Computed values

formula, case, functional, remark, 2D density of Ba(film)···Ru(electrode) close contacts [per nm²], d_min(Ba_film–Ru_electrode) [Å], mean interfacial bond length between film Ba and electrode Ru [Å], 2D density of Ba(film)···Sr(electrode) close contacts [per nm²], d_min(Ba_film–Sr_electrode) [Å], mean interfacial bond length between film Ba and electrode Sr [Å]
P4mm BaTiO3(001) ferroelectric capacitor with RuO2-terminated SrRuO3(001) top and bottom electrodes in short circuit, "25 cation planes thick, ending in BaO, cubic perovskite SrRuO3 strained to fit the film, abrupt single-domain model, at the interface that the polarization points toward", r2SCAN+rVV10, not checked against measurements, 25.4, 3.41, 3.41, 6.4, 3.92, 3.92